crystal & space group & functional & result \\
\hline
Ti$_2$Pd$_3$Au$_6$ intermetallic & C2/m & r²SCAN & volume 16.2 Å³ per atom \\
Ti3NbS8 & R-3m & r²SCAN+rVV10 & imaginary part of the dielectric constant due to interband transitions at 3 eV 3.0; imaginary part of the dielectric constant due to interband transitions at 5 eV 9.0 \\
In3S4 & Fd-3m & HSE06 & computed E$_g$^SOC 0.00 eV \\
Tl$_2$O (thallium oxide) & R-3m & r²SCAN+rVV10 & average QTAIM atomic volume of Tl 27.4 Å3; average QTAIM atomic volume of O 13.0 Å3 \\
Ta$_4$GaAlB$_2$ (tantalum gallium aluminum boride) & P-6m2 & r²SCAN & L* 73; a* coordinate in CIELAB color space 0.00; b* value 4; chroma (C*$_{ab}$) 4 \\
Li$_4$AgBr$_5$ (lithium silver bromide) & P3m1 & r²SCAN+rVV10 & ⟨q$_{Bader}$⟩(Li) 0.90 e; ⟨q$_{Bader}$⟩(Ag) 0.48 e; ⟨q$_{Bader}$⟩(Br) -0.81 e \\
WMo$_3$Te$_2$Se$_6$ & P-6m2 & HSE06 & computed band gap E$_g$ 0.89 eV \\
AgAlSeS & Cc & r²SCAN shifted to the HSE06 gap & long-wavelength index of refraction 2.35; high-frequency dielectric constant ε$_∞$ 5.52; n(589 nm) 2.47; static electronic birefringence 0.071; optical birefringence at 589 nm 0.078; direct-transition absorption onset at α = 1 × 10⁴ cm⁻¹ 2.87 eV \\
LaIr$_4$Zn$_8$ intermetallic & I4/mmm & r²SCAN & number of electrons in occupied 3d states per Zn atom 10; zinc 3d band centre (filled states only, Fermi level at zero) -7.48 eV \\
TiCrGe (titanium chromium germanide) & P-62m & r²SCAN & net magnetization 0.58 μB per atom \\
BaMgBr$_4$ (barium magnesium bromide) & I4$_1$/a & r²SCAN+rVV10 & average electron effective mass 0.34 mₑ \\
C12H12CoN8 & P21/c & r²SCAN+rVV10 & net magnetization 0.00 μB per atom \\